Simulation summary

compound & system & functional & remark & result \\
\hline
CHCHCCH(O)CH$_2$CH$_2$CCH_ads on rhodium (100) & - & rev-vdW-DF2 & this method missed its lab check & formation energy w.r.t. CH$_4$(g) + H$_2$O(g) + H$_2$(g) 6.14 eV \\
pristine β-Si$_3$N$_4$(10$\bar{1}$0) & surface Si atom (bonded to 3 N, and to F of the adsorbate; 0.1 Å above the adsorbate-free surface's top heavy atom) beside intact adsorbed HF, adsorbed at an areal density of 0.76/nm² & HSE06 ΔSCF on r2SCAN+rVV10 geometries & its lab check passed, but had no case like this; at best metastable, as a reacted form is lower & binding energy E$_b$ of the silicon 2p3/2 level with respect to the vacuum level of the surface without adsorbates (calibrated to one measured line) 108.76 eV; silicon 2p3/2 core-electron binding energy shift (ΔCEBE) from the same level in the substrate 1.33 eV \\
Hf$_{0.5}$Zr$_{0.5}$O$_2$ + 9.38 at.% Ga + 9.38 at.% V (cation basis), orthorhombic Pbca, antipolar & cell and ions relaxed to zero stress, single Hf$_{13}$Zr$_{13}$Ga$_3$V$_3$O$_{64}$ SQS cell & HSE06 on r2SCAN+rVV10 geometries & not checked against measurements & calculated E$_g$ (counting any defect levels) 3.14 eV \\
Ni(CH$_2$CHCH$_2$)$_2$(ad) → Ni(CH$_2$CHCH$_2$)(CH$_2$CHCH)(ad) + H(ad) on Ni/Si-terminated NiSi(111) precovered with 7.8 × 10¹⁴ Ni atoms/cm² & slab area 1.16 × 10⁻¹⁴ cm² per cell & harmonic transition-state theory on optB88-vdW//rev-vdW-DF2 & the same calculation in rev-vdW-DF2 missed its lab check on clean surfaces' barriers; the barrier may be far too high, as the path may not begin at the reactant's lowest pose; a lower path, on which other bonds change too, may exist; may be too fast, as any rise to the separated fragments isn't counted & log10 of the probability of reaction per surface impingement from the gas at 300 °C 0.0 \\
a-InGaZnO$_4$ (6.9 OH/nm²) & Sn atom (in C3H10NOSn; bonded to O, C and N, and to 2 O of the surface) of the adsorbed product of the step O-SnMe(NMe2)2* + H2O → O-SnMe(NMe2)(OH)* + HNMe2 (earlier: SnMe(NMe2)3 binds at O-H and loses NMe2 as HNMe2), adsorbed at an areal density of 0.86/nm² & r2SCAN on r2SCAN+rVV10 geometries & one small patch, and a learned potential made the glass; the surface is metastable, as it has a lower form; the product may have lower forms & Bader effective charge of tin in the ground state 2.18 e; net Bader charge of the core-ionized tin atom, core-hole charge included 2.40 e; Bader electron gain ΔN of the adsorbate in response to core ionization (overestimates the transferred charge) 0.36 \\
t-phase ZrO$_2$ (space group P42/nmc) with 6.25 cation% Ce & epitaxially strained to the (001) plane of the polar phase at +2% biaxial strain, in its own lowest-energy orientation, single Zr$_{30}$Ce$_2$O$_{64}$ SQS & HSE06 on r2SCAN+rVV10 geometries & not checked against measurements; the tetragonal cell is distorted, and is tetragonal only on average & calculated E$_g$ (counting any defect levels) 4.17 eV \\
hexagonal germania & Mg-for-Ge substitution & DD-RSH-CAM & this charge state isn't settled & r$_{min}$(Mg–O), charge state q = 0 1.82 Å; off-centre displacement of the Mg atom at charge 0 0.28 Å \\
amorphous gallium-zinc oxide (1:2 Ga:Zn) & O atom (bonded to 2 Ga and 1 Zn; 3.23 Å from the defect) at interstitial H (charge +1; as a hydroxyl; nearest metals Ga at 2.3 Å, Zn at 2.4 Å, Ga at 2.4 Å, Ga at 2.6 Å and Zn at 2.7 Å) & DFT (r2SCAN) & such values missed their lab check; a learned potential made the glass & ¹⁷O quadrupolar coupling constant C_Q 5.68 MHz; electric field gradient asymmetry parameter 0.52 \\